DFT results

Mg3Rh2In2 (R-3m); r²SCAN; Rh–In nearest-neighbor distance 2.67 Å; Mg–Rh nearest-neighbor distance 2.71 Å; shortest Mg–Mg bond length 2.89 Å
GeSrTe3 (P21/c); r²SCAN+rVV10; Ge–Te nearest-neighbor distance 2.54 Å; Sr–Te nearest-neighbor distance 3.32 Å
Zn2Cr3O8 (P-1); r²SCAN+U; Cr–O nearest-neighbor distance 1.80 Å; Zn–O nearest-neighbor distance 1.93 Å
Li4NiO6W (C2); r²SCAN+U; W–O nearest-neighbor distance 1.92 Å; Li–O nearest-neighbor distance 2.06 Å; Ni–O nearest-neighbor distance 2.06 Å
B2GaIr5Ti2 (P4/mbm); r²SCAN; Ir–B nearest-neighbor distance 2.18 Å; Ir–Ga nearest-neighbor distance 2.58 Å; Ti–B nearest-neighbor distance 2.58 Å
Ga4Pd3SiSr2 (P-4m2); r²SCAN; Pd–Ga nearest-neighbor distance 2.55 Å; Ga–Si nearest-neighbor distance 2.58 Å; Sr–Ga nearest-neighbor distance 3.29 Å
CaBi4Cu3O12 (Im-3); r²SCAN+U; Cu–O nearest-neighbor distance 1.98 Å; Bi–O nearest-neighbor distance 2.21 Å; Ca–O nearest-neighbor distance 2.85 Å
CaGa6Pd4 (P-6m2); r²SCAN; Pd–Ga nearest-neighbor distance 2.54 Å; Ca–Ga nearest-neighbor distance 3.22 Å
B3CoMo3 (Cmcm); r²SCAN; shortest B–B bond length 1.88 Å; Co–B nearest-neighbor distance 2.05 Å; Mo–B nearest-neighbor distance 2.30 Å
AgIrO6Sr2 (P-1); r²SCAN; Ir–O nearest-neighbor distance 1.90 Å; Ag–O nearest-neighbor distance 2.13 Å; Sr–O nearest-neighbor distance 2.45 Å
NiOs3Sc2 (R-3m); r²SCAN; Ni–Os nearest-neighbor distance 2.56 Å; shortest Os–Os bond length 2.56 Å; Sc–Os nearest-neighbor distance 2.99 Å
Al2Rh4YZn (P4/mmm); r²SCAN; Rh–Al nearest-neighbor distance 2.61 Å; Rh–Zn nearest-neighbor distance 2.61 Å; Y–Rh nearest-neighbor distance 2.75 Å